Computed values

crystal	symmetry	case	functional	calculated band gap [eV]	experimental value
MgPbSn₂Se₄	P2/m, No. 10	-	HSE06	0.17	-
AlLu2TaO7	Cmcm	-	HSE06	3.09	-
monoclinic silver(I) carbonate	-	-	HSE06	1.92	band gap = 2.5 eV (monoclinic)
BaIrO₂	Cmcm, No. 63	(010)-plane biaxial strain: +2%, cell clamped out of plane	HSE06	0.00	-